Compound, Symmetry, Case, Method, Remark, Result
Nb12Sn2GeSb, Fm-3, -, r2SCAN, -, theoretical band gap 0.0 eV
zirconium titanium sulfide ZrTiS3, R-3, -, LDA, -, formation enthalpy -1.6 eV atom⁻¹
YTc2 intermetallic, C2/c, -, r2SCAN, -, mass density 8.54 g/cm³; ΔE vs. competing phases 33 meV/atom; cohesive energy E_c 5.69 eV atom⁻¹; N(E_F) 0.92 per eV per atom
Ag5Br2Cl4, R-3m, -, r2SCAN, -, "minimum principal-axis plasma energy ħω_p,min 0.54 eV; second-largest principal plasma energy ħω_p as a fraction of the largest 1; solar absorptance of a flat surface 80 %; daylight transmittance at a film thickness of 10 nm 95 %; plasmonic quality factor −ε_1/ε_2 at 633 nm 0.00; reflectivity at 633 nm 7 %"
Nb3W intermetallic, Immm, (103) slab, r2SCAN, -, surface energy per unit area 2.8 J m⁻²
TiV2W intermetallic, Fm-3m, (100) slab, r2SCAN, -, surface energy per unit area 2.7 J m⁻²
Ti7TaN8, Fm-3m, -, "Eliashberg theory (on r2SCAN's linear response, with PBEsol's spin-orbit correction)", -, "clean-limit coherence length 29 nm; electron–phonon coupling constant times mean square phonon energy (r2SCAN, including any spin–orbit correction) 1285 meV²; ω_log (r2SCAN, with any SOC correction) 28.5 meV"
potassium zirconium nitride KZr5N6, P-6m2, -, r2SCAN, -, formation enthalpy -1.7 eV atom⁻¹
yttrium silver telluride YAgTe2, P3m1, -, HSE06, -, V/N 32 Å³ per atom
lead(II) molybdate, I4_1/amd, temperature: 300, Boltzmann equation in r2SCAN, -, mean phonon Γ/ω at 300 K (r2SCAN BTE) 12.24 %
Y2O2(O2), C2/m, -, r2SCAN, -, modulus of rigidity (G) 48 GPa; Young's modulus E 131 GPa
BaGe2O5, Pbam, -, HSE06, -, V/N 13 Å³ per atom
Hf2Zr2Os2PdPtSb4(001) surface, C2, -, r2SCAN, may be polar, surface energy per unit area 1.7 J m⁻²
magnesium zinc oxide MgZn2O3, P3m1, temperature: 300, r2SCAN, -, "lattice thermal conductivity along the most conductive direction at 300 K (BTE, r2SCAN) 37.41 W/(m K); mean κ_lat at 300 K with no phonon–isotope scattering (r2SCAN phonon BTE) 33.30 W/(m K); 4ph scattering rate Γ_4ph normalised by the total rate for heat-carrying modes at 300 K (BTE with r2SCAN force constants) 8.0 %; phonon mean free path at 50% cumulative lattice thermal conductivity at 300 K (BTE, r2SCAN) 67.3 nm; phononic thermal conductivity κ_ph parallel to the crystallographic a axis at 300 K from the BTE at the r2SCAN level 37.41 W/(m K); component of the lattice thermal conductivity tensor along b at 300 K (DFT-r2SCAN, BTE) 37.41 W/(m K)"
FeCoNi2 intermetallic, P4/mmm, transition: Curie, r2SCAN linear response, -, Curie temperature T_C in the mean-field approximation (linear-response method) 2274 K; θ_CW (linear response) 2180 K; width of the magnon spectrum calculated by linear response 672 meV; spin-wave stiffness D from linear response 876 meV Å²
Lu3Al2B3O12, Ia-3d, -, r2SCAN, -, V/N 9 Å³ per atom
scandium magnesium boride Sc3MgB8, P6/mmm, -, r2SCAN, -, formation enthalpy -0.7 eV atom⁻¹
SrW2O6, Pbcn, -, r2SCAN+U, -, mass density 7.75 g/cm³; ΔE vs. competing phases 64 meV/atom
Sc2GaGeO2, P4/mmm, -, PBEsol, -, modulus of rigidity (G) 35 GPa; Young's modulus E 93 GPa
VB, I41/amd, (114) surface, r2SCAN, -, electron work function 4.1 eV
beryllium gallium oxide BeGa2O4, I-4, (121) slab, r2SCAN, -, surface energy per unit area 1.2 J m⁻²
CaMo2O4, Fd-3m, -, r2SCAN+U, -, net magnetization 0.0 μB/atom
yttrium thorium hydride YTh2H6, I4/mmm, -, r2SCAN, -, V/N 13 Å³ per atom
Ca9Pd, P-3m1, -, r2SCAN, -, maximum local magnetic moment 0.03 Bohr magnetons; magnetisation μ_0M 0.02 T; absolute value of the spin polarization at E_F 14 %